First-principles data

1. benzotriazole adsorbed on TiN(111), with a full layer of O in the places of the next N, coverage 1.08 per nm², intact: r²SCAN+rVV10 (remark: an idealized termination; a bond of the surface opens) shortest N-Ti bond length between adsorbate and surface 2.15 Å, maximum change in N–N bond length upon adsorption 0.044 Å